DFT results

ordered Ga0.25Sc0.75N (Pm, monoclinic) / r2SCAN / calculated minimum direct band gap 1.812 eV
PtSb (P63/mmc, hexagonal), initialized in the wurtzite phase / PET-MAD-S 1.6 (machine-learned potential) / ΔHf -0.21 eV/atom